First-principles data

We ran r²SCAN on Ga$_{4}$InCu$_{3}$Y$_{2}$ (C222, #21) and found that its mean density of states in a window of roughly ±0.4 eV centred on E$_{F}$ is 0.337 states/eV per atom. When the Li$_\text{i}$ (q = 0) defect in SnGe$_{3}$S$_{2}$Se$_{2}$ (Cm, #8) (simulation box of 32 atoms) is calculated with r2SCAN+rVV10, the largest displacement of a host atom is 0.343 Å.